First-principles data

r2SCAN run on CaSc2Pd3 (space group P4/mmm) finished: energy below which phonons contribute half of the electrical resistivity at 77 K = 9.3 meV
PBEsol with spin–orbit coupling run on CaIrSn2 (space group Cmcm) finished: energy below which phonons contribute half of the electrical resistivity at 77 K = 12 meV
r2SCAN run on CaHgSn (space group P63mc) finished: energy below which phonons contribute half of the electrical resistivity at 77 K = 6.6 meV
r2SCAN run on W7Mo (space group Im-3m) finished: energy below which phonons contribute half of the electrical resistivity at 77 K = 20 meV
r2SCAN run on Li2PdGa (space group F-43m) finished: energy below which phonons contribute half of the electrical resistivity at 77 K = 11 meV
r2SCAN run on SrAu2 (space group Imma) finished: energy below which phonons contribute half of the electrical resistivity at 77 K = 5.0 meV
PBEsol with spin–orbit coupling run on BaSn (space group Cmcm) finished: energy below which phonons contribute half of the electrical resistivity at 77 K = 8.6 meV
r2SCAN run on La5BiTe4 (space group I4/mmm) finished: energy below which phonons contribute half of the electrical resistivity at 77 K = 9.0 meV
r2SCAN run on PtSi (space group Cmcm) finished: energy below which phonons contribute half of the electrical resistivity at 77 K = 9.2 meV
r2SCAN run on Ti2Ge3Si (space group C2221) finished: energy below which phonons contribute half of the electrical resistivity at 77 K = 18 meV
PBEsol with spin–orbit coupling run on TiPt5Ga (space group P4/mmm) finished: energy below which phonons contribute half of the electrical resistivity at 77 K = 12 meV
PBEsol with spin–orbit coupling run on Hf3Cu4Ge2 (space group P-62m) finished: energy below which phonons contribute half of the electrical resistivity at 77 K = 13 meV
PBEsol with spin–orbit coupling run on HfPdGa (space group P-62c) finished: energy below which phonons contribute half of the electrical resistivity at 77 K = 6.9 meV
r2SCAN run on Ta3W (space group P4/mmm) finished: energy below which phonons contribute half of the electrical resistivity at 77 K = 15 meV
r2SCAN run on La7Ni16 (space group I-42m) finished: energy below which phonons contribute half of the electrical resistivity at 77 K = 9.2 meV
r2SCAN run on Rh5InAl4 (space group P4/mmm) finished: energy below which phonons contribute half of the electrical resistivity at 77 K = 17 meV
r2SCAN run on YRh3B2 (space group P6/mmm) finished: energy below which phonons contribute half of the electrical resistivity at 77 K = 9.5 meV
PBEsol with spin–orbit coupling run on Hf (space group P63/mmc) finished: energy below which phonons contribute half of the electrical resistivity at 77 K = 10 meV
r2SCAN run on 3R-CaGe2 (space group R-3m) finished: energy below which phonons contribute half of the electrical resistivity at 77 K = 13 meV
PBEsol with spin–orbit coupling run on Sr3Ta4O12 (space group Im-3) finished: energy below which phonons contribute half of the electrical resistivity at 77 K = 17 meV
PBEsol run on Pd5Al (space group Pnma) finished: energy below which phonons contribute half of the electrical resistivity at 77 K = 14 meV
r2SCAN run on Y2IrAl4Ge2 (space group I4/mmm) finished: energy below which phonons contribute half of the electrical resistivity at 77 K = 16 meV
r2SCAN run on AlTi3N4 (space group Pm-3m) finished: energy below which phonons contribute half of the electrical resistivity at 77 K = 21 meV
r2SCAN run on Er2Mg3Ru (space group P4/mmm) finished: energy below which phonons contribute half of the electrical resistivity at 77 K = 13 meV
r2SCAN run on V6SnSb (space group Pm-3) finished: energy below which phonons contribute half of the electrical resistivity at 77 K = 11 meV
r2SCAN run on Mg3Ir (space group P63cm) finished: energy below which phonons contribute half of the electrical resistivity at 77 K = 9.7 meV
PBEsol with spin–orbit coupling run on CaAu2 (space group Imma) finished: energy below which phonons contribute half of the electrical resistivity at 77 K = 5.4 meV
r2SCAN run on ZrNi2Al5 (space group I4/mmm) finished: energy below which phonons contribute half of the electrical resistivity at 77 K = 18 meV
PBEsol with spin–orbit coupling run on Au3TiTe4 (space group P-43m) finished: energy below which phonons contribute half of the electrical resistivity at 77 K = 5.5 meV
PBEsol with spin–orbit coupling run on Ir2GaAl (space group P4/mmm) finished: energy below which phonons contribute half of the electrical resistivity at 77 K = 10 meV
PBEsol with spin–orbit coupling run on YAu2Si2 (space group I4/mmm) finished: energy below which phonons contribute half of the electrical resistivity at 77 K = 8.6 meV
r2SCAN run on Y8Si11 (space group Imm2) finished: energy below which phonons contribute half of the electrical resistivity at 77 K = 16 meV